Formula & Symmetry & System & Method & Remark & Result \\
\hline
amorphous Si$_{3}$N$_{4}$ surface with 4.3 NH$_{2}$ nm⁻² and 4.3 NH nm⁻² & - & trimethoxy(propyl)silane adsorbed, simulation cell cross-section 1.16 nm² & ωB97M-V//r2SCAN+rVV10 & not checked against measurements; one patch of a glass that a learned potential made; the slab has a lower form & adsorption energy for molecular (undissociated) adsorption, negative if favorable -1.02 eV \\
the aqueous reaction HF + Zn(OH)(OZn(OH)(H2O)2)(H2O)2 → ZnF(OH)(H2O)2 + Zn(OH)2(H2O)2 & - & undissociated molecules at 1 mol/L in pure water, no explicit solvent & PBE0-D3(BJ)/SMD//B3LYP-D4 & checked against only a few measurements; the continuum hydrates HF too weakly & Δ$_{r}$G(25 °C) 7.8 kJ/mol \\
YPd2Ge & Pnma & r2SCAN structure, axes c < b < a & PBEsol + Boltzmann transport with a constant relaxation time & the same calculation in r2SCAN missed its lab check on Hall coefficients for a constant mean free path; so anisotropic that a polycrystal's value can lie far from the mean & initial slope dρ_H/dB of the ordinary Hall resistivity for B ∥ a at 295 K (negative if electron-like) -12.0 ×10⁻¹⁰ m³/C; ordinary low-field Hall coefficient R$_{H}$ for B ∥ b at 295 K (negative for electrons) 0.160 ×10⁻¹⁰ m³/C; ordinary Hall coefficient R$_{0}$ in the low-field limit (T = 295 K, H ∥ c, negative for electrons) -8.95 ×10⁻¹⁰ m³/C; ordinary R$_{H}$ at 295 K (low-field limit, directional average, negative if electron-like) -6.92 ×10⁻¹⁰ m³/C \\
IrCl(CO)$_{3}$ + Zn → Ir(CO)$_{3}$ + ZnCl reaction with all species adsorbed on Ir(111) & - & - & harmonic transition-state theory on optB88-vdW//rev-vdW-DF2 & the same calculation in rev-vdW-DF2 missed its lab check on barriers & log10(k$_{rev}$/s⁻¹) at 300 °C, per site at unit coverages 7.9 \\
ClF$_{3}$ on amorphous HfO$_{2}$ with 6.7 OH/nm² & - & molecular adsorption, coverage 0.84 nm⁻² & ωB97M-V//r2SCAN+rVV10 & not checked against measurements; one small patch, and a learned potential made the glass; at best metastable, as a reacted form is lower in r2SCAN+rVV10 & E$_{ads}$ (negative for stable adsorption) -0.91 eV \\
AlCl3 adsorbed on Ge(100)-(2×1), with one SH and one H on each dimer, and every SH on the same side of the row & - & coverage 0.78 per nm², intact & HSE06-D3//r2SCAN+rVV10 & not checked against measurements & adsorption energy using one-half the total energy of free Al$_{2}$Cl$_{6}$ as the zero -0.78 eV \\
vacancy-compensated Mg-doped ZrO$_{2}$ (monoclinic, P21/c) with 3.12% Mg on cation sites and 1.56% vacancies on O sites & - & no applied stress, one SQS realization with cell contents Zr$_{31}$MgO$_{63}$ & LDA & not checked against measurements & ΔE relative to the polar Pca2_1 phase -38.1 meV per formula unit \\
uncharged aqueous species [Zn(C$_{2}$H$_{2}$O$_{2}$S)(H$_{2}$O)$_{4}$] & - & octahedral, singlet, ligand bound by 1 carboxyl O and 1 thiol S; ligand, in any protonation state: thioglycolate & ωB97M-V/SMD//B3LYP-D4 with no outer waters & - & Zn IAO atomic charge 1.49 e; intrinsic atomic orbital charge on the thioglycolate ligand -1.69 e; mean IAO charge of the aqua ligands 0.05 e; highest IAO charge on any H atom 0.430 e \\
sublimation 1/2 Ga2(C7H13N2)2(Me)4(s) → GaC9H19N2(g) (C7H13N2 has SMILES CC(C)[N-]C1=NCCC1) & - & molecular solid in P21/c, primitive cell of 2 formula units, assumed to pack like the corresponding aluminum compound & r2SCAN-D4//rev-vdW-DF2 & the same calculation in rev-vdW-DF2 missed its lab check on differences between like compounds & sublimation energy excluding zero-point and thermal contributions 118.2 kJ/mol; ΔH$_{sub}$(298 K) 111.3 kJ/mol \\
OH-terminated α-cristobalite SiO$_{2}$(101) bearing 4.9 single Si–OH groups per square nanometer & - & C atom (bonded to 3 H and C; one of 4 alike) of intact adsorbed Hf(OEt)4, adsorbed at a surface density of 0.61 × 10¹⁴ per cm² & PBEsol ΔSCF on r2SCAN+rVV10 geometries & not checked against measurements; at best metastable, as a reacted form is lower & core-level C 1s binding-energy shift (relative to C bonded to 3 H and C in gaseous Hf(OEt)4) -0.33 eV \\
ZnO (space group P63mc) with 2.08% Sb occupancy of the Zn sites (8.8×10²⁰ Sb atoms per cm³) & - & ordered neutral dopants, r2SCAN lattice parameters of the pristine host, site symmetry 3m, spin-orbit coupling neglected & LAK on r2SCAN geometries & not checked against measurements; another form is close in energy, and other methods may prefer it & height of the Fermi level above the conduction band bottom 0.774 eV \\
O atom at an interstitial site inside a suspended 2H-MoS$_{2}$ monolayer & - & - & dielectric-dependent range-separated hybrid r2SCAN & the same atoms are lower as another defect; such values missed their lab check & trap level E$_{t}$ − E$_{v}$ (+/0) 0.20 eV; trap depth E$_{c}$ − E$_{t}$ (+/0) 2.56 eV; (+1/0) charge transition level relative to the vacuum level -6.46 eV \\
gas-phase reaction SnCl3(OMe) → SnHCl3 + HCHO & - & - & r2SCAN-D4//PBE0-D3(BJ) & not checked against measurements & ΔH$_{rxn}$ at 298 K 112.4 kJ/mol \\
the reaction SiHCl3* → SiCl3* + H* on Rh(111) & - & - & rev-vdW-DF2 & not checked against measurements & surface reaction energy ΔE, each adsorbate in its own cell -1.79 eV \\
clean tungsten (110) surface & - & reaction Ru(C6H6)(chd) → C12H13Ru* + H* (by C-H scission; Ru(C6H6)(chd) = (benzene)(1,3-cyclohexadiene)ruthenium), simulation cell cross-section 1.13 nm² & rev-vdW-DF2//r2SCAN+rVV10 & not checked against measurements & energy change from isolated reactants to adsorbed products, surface annealed -5.14 eV \\
surface reaction Al(C$_{2}$H$_{5}$)(acac)(ads) → Al(C$_{2}$H$_{5}$)(ads) + acac(ads) on Al/Co-terminated CoAl(110) & - & acac: acetylacetonate & harmonic transition-state theory on RPBE//rev-vdW-DF2 & the program warned about an electronic state; the saddle has no imaginary mode on a rigid slab; DFT didn't follow the whole path & log10(k$_{1}$/s⁻¹), forward step, T = 200 °C 4.3; log10(k$_{1}$/s⁻¹), forward step, T = 300 °C 5.9; log10(k$_{1}$/s⁻¹), forward step, T = 400 °C 7.1 \\